- Si3H8* → SiH3SiH2SiH2* + H* over RuSi(110) in the CsCl structure type, Ru/Si-terminated, carrying 3.1 PF3/nm², periodic surface cell of 0.97 square nanometres: harmonic transition-state theory on optB88-vdW//rev-vdW-DF2 (remark: the same calculation in rev-vdW-DF2 missed its lab check on clean surfaces' barriers; an adsorbate has partly split) log10 of the reverse rate constant in s⁻¹ at 300 °C, per site at unit coverages 9.5
- non-crystalline SiO2 with free OH at an areal density of 1.4 nm⁻², etch step (*O)2SiF2 + HF(g) → (*O)SiF3 + *OH (HF breaking the Si-O back bond; once the site has reacted with 1 HF), at the Si atom initially bonded to two F (1.58, 1.58 Å) and two O (1.59, 1.61 Å), 1.59 Å bond cleaved, 1.45 nm² surface cell: HSE06-D3(BJ)//r²SCAN+rVV10 with a ωB97M-V cluster correction (remark: r2SCAN+rVV10 missed its lab check on barriers; one patch of a glass that a learned potential made; one site of one small amorphous model; the surface is metastable, as it has a lower form) barrier height ΔE‡ above the adsorbed pre-reaction complex 1.05 eV, TS energy relative to isolated reactants 0.58 eV, overall activation energy (maximum energy increase from any state to any subsequent state) 1.05 eV
- clean β-Ga2O3(010), ordered monolayer of the phosphonic acid C18H39O3P (R-PO(OH)2 → RPO3H* + H*, R = octadecyl, H* on a surface anion), molecular coverage 2.91 nm⁻², 2 per periodic cell: rev-vdW-DF2 (remark: this kind of calculation missed its lab check; such tilts were far too large; protons moved, so the layer isn't quite the equation's product; includes a rearrangement of the surface) avg. tail tilt vs. surface normal 58 deg
- ZrSiO4 (I41/amd), Zn on Si's site: HSE06 hybrid DFT 300 K emission peak width (FWHM) for capture of a CBM electron by the -1 charge state 0.72 eV
- C_Si near the SiO2/4H-SiC polar-face interfaces (model 3), in 4H-SiC, 3.2 Å from interface 1 on the Si face (0001) facing SiO2, bonded to 4 C: HSE06 hybrid DFT (remark: one site in one model; this method missed its lab check) isotropic C-13 hyperfine coupling of the atom with the most spin at charge state +1 62.9 MHz
- hydrogen-covered 2×1 silicon (001) surface, band of the wag of SiH2 bonded to two Si (2 modes per cell) at the reacting site before the step H* + H* → H2(g) (with one atom from each of two neighbouring top atoms that aren't dimerised (SiH-H and SiH-H); each site atom also has an outer H), slab model with a cell area of 2.4 nm²: r²SCAN+rVV10 (remark: not checked against measurements) out-of-plane IR intensity per cell 0.0 km/mol
- aminated (001) surface of monoclinic HfO2 with 3.8 bridging NH2 and 3.8 bridging OH groups per nm², O atom (bonded to N of the surface) of reacted O3 (split into HO2 (with H from the slab, on Hf) and H2NO (with NH2 from the slab, with no bond to the surface)), θ = 0.95 nm⁻²: r²SCAN ΔSCF on r²SCAN+rVV10 geometries (remark: not checked against measurements; the surface is metastable, as it has a lower form; other products may be lower) O 1s initial-state shift vs O bound to O in gaseous O3 -2.21 eV
- O vacancy in amorphous In–Ga–O with a cation ratio In:Ga of 2:1: HSE06 hybrid DFT (remark: a learned potential made the glass; not checked against measurements; the RPA puts such levels lower in energy; some of its traps are shallow in r2SCAN, and may ionise in a larger cell; leaves out sites that trap nothing; at some sites another trap is over 1 eV lower) σ of ε(+2/0) over sites 0.37 eV
- bixbyite In2O3, nearest-neighbor Mg_In–F_i pair, charge -1, spin 1/2, on the In site with 6 O at a mean 2.18 Å, about C1 symmetry, nucleus: Mg with 6 O at 2.01 to 2.20 Å, part of the defect, 2.01 Å from the atom with the most spin: r²SCAN on HSE06 geometries (remark: a lower, rearranged state exists; the isotropic part lacks core polarization) ²⁵Mg Fermi contact term a_iso 3.27 MHz, ²⁵Mg axial hyperfine parameter b (A∥ = a + 2b) -0.31 MHz
- Al(acac)(CH3) → Al(CH3) + acac, all adsorbed on Pt(111), acac: acetylacetonate: optB88-vdW//rev-vdW-DF2 (remark: this method puts whole depositions too far uphill) reaction energy relative to isolated adsorbed species, without coadsorbate interactions 1.37 eV
- non-crystalline In-Zn oxide of metal composition In:Zn = 5:1, O atom (neighbours Zn at 2.12 Å (which has 5 O), In at 2.13 Å (5 O), In at 2.14 Å (5 O), In at 2.21 Å (5 O); 2.67 Å from the defect) at interstitial H (charge -1; as H on metal; nearest metals In at 1.9 Å, In at 1.9 Å, In at 3.2 Å, In at 3.2 Å and In at 3.5 Å): r2SCAN meta-GGA (remark: such values missed their lab check; a learned potential made the glass; usually not the lowest form at this charge; includes a lasting rearrangement of the glass) ¹⁷O quadrupolar coupling constant C_Q 2.82 MHz, asymmetry ηQ of the quadrupole coupling tensor 0.49
- non-crystalline In-Ga oxide of metal composition In:Ga = 1:1, In atom (bonded to 6 O; 3.16 Å from the defect) at interstitial H (charge +1; as a hydroxyl; nearest metals Ga at 2.5 Å, In at 2.7 Å, In at 2.7 Å, Ga at 2.8 Å and In at 3.1 Å): r2SCAN meta-GGA (remark: not checked against measurements; a learned potential made the glass; without the cell's charged background, about 0.2 eV higher per unit of positive charge; with the core hole its sign may differ) initial-state ΔBE(In 1s) vs. the In mean in the defect-free film -0.38 eV, defect-induced initial-state shift in the In 1s binding energy of the same atom 0.02 eV
- single H-for-Cu substitution in the uppermost atomic plane of Cu(110), H displaced to one side of the vacant site, energy includes forming the vacancy: RPBE on rescaled rev-vdW-DF2 geometries (remark: the same calculation in rev-vdW-DF2 missed its lab check on pure metals; metastable, as the impurity lies lower away from the site) substitution energy of H for Cu, H from gaseous ½ H2, Cu returned to solid Cu 0.28 eV, impurity segregation energy, E(this site) − E(same site type 3.7 Å deep) -1.03 eV
- Co (Fm-3m, cubic), complex formed by two interstitial nitrogen atoms, 108-site supercell, pair separation 3.66 Å, 1 common host neighbor, each N coordinated by 6 Co: RPBE on rescaled r²SCAN geometries (remark: not checked against measurements) Eb (positive if bound) -0.016 eV
- wurtzite Al0.67Sc0.33N(0001) film sandwiched between two Pt(111) electrodes under short-circuit boundary conditions, 8 cation planes thick, ordered alloy with zigzag chains of the rarer cation, fcc Pt strained to fit the film, abrupt single-domain model, with Mo in place of the metal of the electrode's first plane at its top interface: TASK on r²SCAN+rVV10 geometries (remark: not checked against measurements; an electrode reconstructed; such voltages were far off in lab checks, mostly with the wrong sign) Vbi at D = 0 (top electron barrier minus bottom) -1.00 V
- non-crystalline In-Ga oxide of metal composition In:Ga = 1:5, O atom (bonded to 3 Ga; 3.76 Å from the defect) at an O vacancy (charge 0; the missing O was bonded to 4 Ga; nearest metals Ga at 1.9 Å, Ga at 1.9 Å, Ga at 2.4 Å, Ga at 2.8 Å and Ga at 3.1 Å): LAK on r²SCAN geometries (remark: such values missed their lab check; a learned potential made the glass; includes a lasting rearrangement of the glass) ¹⁷O quadrupolar coupling constant C_Q 4.24 MHz